[CAM-B3LYP] monoclinic Au₂Cu₂Al₃InTe₈ in C2, No. 5 (remark: doubtful: it includes the strain energy of another functional's geometry): mixing enthalpy with respect to I-4 AuCuIn₂Te₄ and I-4 AuCuAl₂Te₄ = 4.687 meV per atom